Within r2SCAN+rVV10, the band of the skeletal bend at Al bonded to two Cl and two O (mixed with the In-O stretch of OH bonded to Al and In; one mode per cell) at the reacting site before the step O-H* + O-AlCl2* → (O)2AlCl* + HCl (earlier: AlCl3 monomer binds at O-H and loses Cl as HCl) on amorphous InGaZnO4 with 6.9 OH/nm² (1.2 nm² cell) (remark: one small patch, and a learned potential made the glass; other bonds also changed, which the equation doesn't show; less sure, as it couples to atoms that were held) is found to have a share of the named motion in the band of 20 %.
Within r2SCAN+rVV10, the band of the bend of OH bonded to Hf (2 modes per cell) at the reacting site before the step Hf-O-H* + Zr(NMe2)4 → Hf-O-Zr(NMe2)3* + HNMe2 (earlier: HfCl4 binds at O-H and loses Cl as HCl, then H2O replaces the grafted group's Cl with OH, releasing HCl (three times)) on (101)-oriented alpha-cristobalite SiO2 with 4.9 Q3 Si-OH surface sites per nm² (1.6 nm² cell) (remark: less sure, as it couples to atoms that were held) is found to have a share of the named motion in the band of 58 %.
Within r2SCAN+rVV10, the band of the O-C stretch of CH3 bonded to O (mixed with the rock of CH3 bonded to O; the higher in wavenumber of 2 such; one mode per cell) at the reacting site after the step O-H* + Hf(OMe)4 → O-Hf(OMe)3* + MeOH on hydroxyl-terminated α-Al2O3(0001) (15.3 μ-OH/nm²) (1.4 nm² cell) (remark: the product may have lower forms) is found to have a share of the named motion in the band of 61 %.
The band of the wag of CH2 bonded to C and two Rh (one mode per cell) at the reacting site before the step Et* + H* → C2H6 (earlier: C2H6 dissociates at a bond to H) on bare Rh(111) (1.0 nm² cell) was studied in r2SCAN+rVV10, where its share of the named motion in the band equals 68 %.